Simulation summary

LAK gives the (010) surface plane of K2AgTaS4 (space group Fddd) (6.8 Å thin film) (remark: doubtful: it includes the strain energy of another functional's geometry) a specific surface energy of 0.21 J m⁻².

DFT (PBEsol) predicts that a neutral phosphorus vacancy (site 5 of 7) in InAl6P7 (space group Cm) (supercell size: 42 atoms) has an average outward displacement of the defect's nearest neighbors of -0.218 angstrom and a largest displacement of a host atom of 0.412 angstrom.

DFT (PBEsol) predicts that a neutral tin vacancy (site 1 of 2) in Sn2Si3Ge5 (space group Cm) (supercell size: 30 atoms) has a mean density of states in a window of roughly ±0.4 eV centred on EF of 0.217 states/eV per atom.

PBEsol+D3(BJ) gives the (110) surface plane of fcc Al (17.0 Å thin film) (remark: doubtful) a mean density of states in a window of roughly ±0.2 eV centred on EF of 0.505 states/eV per atom.

DFT (PBEsol) predicts that the (11-20) surface plane of InAlN2 (space group P3m1) (8.3 Å thin film) has an avg. NN distance rNN of 1.918 angstrom, a geometric slab thickness excluding atomic radii of 6.987 angstrom and a shortest interatomic distance of 1.809 angstrom.

DFT (LDA) gives Bi3Se4 (space group R-3m) a mean density of states in a window of roughly ±0.2 eV centred on EF of 0.393 states/eV per atom.

DFT (PBE) predicts that a gallium atom occupying a tin lattice site in Ti6BSn2 (space group P-62m) (on 1 of 6 sublattice sites) has an a of 7.132 angstrom, a unit-cell edge length c of 3.419 angstrom, a doped-site bond distance d_avg, averaged over the 9 nearest neighbours of 2.791 angstrom and an atomic volume change ΔΩ/Ω0 of -1.540 %.

hybrid DFT (HSE06) gives a neutral tin vacancy in Zn2Sn3O8 (space group P63mc) (supercell size: 26 atoms) a theoretical energy gap between occupied and unoccupied states of 1.138 eV, a net spin magnetic moment per cell of 4 μB and a maximum spin magnetic moment on a single atom of 0.735 μB.

DFT (PBEsol) predicts that the (110) surface plane of fcc Ac (9.8 Å thin film) has a specific surface energy of 0.79 J m⁻².

DFT (PBEsol) predicts that Al4PSb2As (space group Pmm2) has an average electron effective mass of 0.16 m₀.

DFT (PBEsol) gives TaNb3N4O4 (space group Cm) (remark: doubtful) a hole conductivity effective mass (directional harmonic mean) of 1.199 m₀.

DFT (PBEsol) gives the (111) surface plane of diamond cubic Si (space group Fd-3m) (slab thickness 9.4 Å, H-passivated) a γ (relative to bulk and molecular H2) of 0.145 J m⁻².

DFT (r2SCAN) gives the (101) surface of BaCr2As2 (space group I4/mmm) (11.4 Å film) (remark: not the ground state; doubtful) a work function φ of 3.95 eV.

DFT (PBE) gives the (100) surface plane of CuNiAl (space group I4mm) (4.4 Å thin film) a theoretical VBM–CBM gap of 0.00 eV.

PBE+D3(BJ) gives WMoS2Se2 (space group Cm) an atomic volume of 18.4 Å^3/atom.

DFT (LDA) predicts that molybdenum at a substitutional site in bcc W (12.5% Mo substitution) has an a of 3.140 angstrom, a doped-site bond distance d_avg, averaged over the 8 nearest neighbours of 2.719 angstrom and an atomic volume change ΔΩ/Ω0 of -0.315 %.

DFT (LDA) gives Al2SeS (space group P63mc) an atomic volume of 22.4 Å^3/atom.

vdW-DF2 gives the (101) surface plane of Ba3In2O6 (space group I4/mmm) (4.1 Å thin film) an E_vac − E_CBM of 3.30 eV.

rev-vdW-DF2 gives an ultrathin sheet of CuSnO2 (space group P4mm) (thickness of 3 layers) (remark: doubtful) a mean density of states in a window of roughly ±0.2 eV centred on EF of 0.315 states/eV per atom.

DFT (PBE) predicts that the (010) surface plane of Ga3AlN4 (space group C2/m) (4.5 Å thin film) has a specific surface energy of 2.21 J m⁻².

DFT (r2SCAN) gives Sr substituting for Sc in double perovskite Ba2ScNbO6 (space group Fm-3m) (1 in 4) a theoretical width of the largest electronic gap close to EF of 3.018 eV and a theoretical energy gap between occupied and unoccupied states of 0.000 eV.

DFT (PBE) predicts that the (001) surface of MnP-type PdSi (space group Pnma) (9.3 Å film) has an avg. NN distance rNN of 2.444 angstrom, a geometric slab thickness excluding atomic radii of 8.214 angstrom and a shortest interatomic distance of 2.419 angstrom.

DFT (PBE) gives the (10-10) surface of NbReSi (space group P-62m) (11.9 Å film) a work function φ of 4.47 eV.

PET-OMat-S (machine-learned potential) predicts that the (100) surface plane of InAl2Sb3 (space group I-4m2) (8.9 Å thin film) has a specific surface energy of 0.47 J m⁻².

DFT (PBEsol) predicts that a neutral oxygen vacancy (site 1 of 3) in ZrTi3O8 (space group C222) (supercell size: 36 atoms) has a theoretical width of the largest electronic gap close to EF of 2.313 eV and a theoretical energy gap between occupied and unoccupied states of 0.000 eV.

rev-vdW-DF2 predicts that an ultrathin sheet of CuFeCl4 (space group C2/m) (number of layers: 1) has an avg. NN distance rNN of 2.392 angstrom, a thickness t measured between outermost atomic centres of 2.901 angstrom, an a of 3.431 angstrom and a unit-cell edge length b of 6.339 angstrom.

When bulk SiO2 (quartz, P3121) is measured, the band gap is 9.0 eV (approximate). HSE06@PBE predicts that the (0001) surface of alpha-quartz SiO2 (space group P3221) (10.9 Å film) has a theoretical VBM–CBM gap of 5.69 eV.

DFT (r2SCAN) predicts that Hf3Ni2Si3 (space group Cmcm) has an enthalpy of formation of -0.90 eV atom⁻¹.

SCAN predicts that the (110) surface plane of GeSiO4 (space group C2221) (15.0 Å thin film) (remark: doubtful: it includes the strain energy of another functional's geometry) has a specific surface energy of 1.13 J m⁻².

DFT (PBE) predicts that V substituting for Ti (site 2 of 2) in BaSr2Ti3O9 (space group P-3m1) (1 in 6) (remark: doubtful: it includes the strain energy of another functional's geometry) has a ΔE_sub of 2.23 eV.

r2SCAN+D3(BJ) gives SnSi3O8 (space group C2) a relative permittivity εr (electronic contribution, averaged over directions) of 2.428 and a directionally averaged long-wavelength refractive index of 1.558.

r2SCAN+rVV10 gives an ultrathin sheet of PbF4 (space group I4/mmm) (number of layers: 1) an ionization potential of 11.09 eV.